When an ordered monolayer of the carboxylic acid C9H18O2 (R-COOH → RCOO* + ½ H2, R = octyl) on bare Co(0001) (5.44 molecules per nm², 2 per cell) is calculated with optB88-vdW on rev-vdW-DF2 geometries (remark: not checked against measurements; uncertain by about 0.2 μB), the spin moment of the ferromagnetic slab after coating minus that before is -0.1 μB per molecule.